Computed values

| Formula | Case | Theory | Remark | Result |
|---|---|---|---|---|
| gas-phase reaction SeMe2 → SeMe + Me | - | PBE0-D3(BJ) | - | Se-C distance to the leaving ligand in the reactant 1.940 Å; total Wiberg-Mayer bond order to the leaving ligand 1.02; relaxed force constant of the bond that breaks 267 N/m; Bader charge on the leaving ligand in the reactant -0.09 e; electronic dissociation energy to unrelaxed fragments 316 kJ/mol |
| wurtzite zinc monoxide | oxygen-site selenium, neutral, 1e20 defects/cm³, averaged over directions | HSE06 (partly with r2SCAN force constants) + T-matrix and Boltzmann transport | the same calculation in r2SCAN missed its lab check | lattice thermal conductivity at 300 K (free paths limited by boundaries to 20 nm) 9.22 W/(m K); lattice thermal conductivity at 300 K (free paths limited by boundaries to 100 nm) 16.3 W/(m K); lattice thermal conductivity at 300 K (free paths limited by boundaries to 1000 nm) 24.9 W/(m K) |
| amorphous SiO2 with 4.1 OH per nm² | reaction O-H* + O-GaEt2* → (O)2GaEt* + C2H6 (later ligand exchange; following O-H* + GaEt3 → O-GaEt2* + C2H6; the grafted Ga is bonded to one O and one OH of the surface), 1.45 nm² cell | ωB97M-V//r2SCAN+rVV10 | r2SCAN+rVV10 missed its lab check on barriers; one patch of a glass that a learned potential made | activation barrier 1.22 eV; reverse barrier (from the adsorbed products) 1.75 eV |
| gas-phase reaction SiF3(NiPr2) → SiHF3 + iPrN=CMe2 | - | PBE0-D3(BJ) | not checked against measurements | reaction enthalpy at 298 K 148.2 kJ/mol; reaction entropy at 298 K and 1 bar 184 J/(mol K) |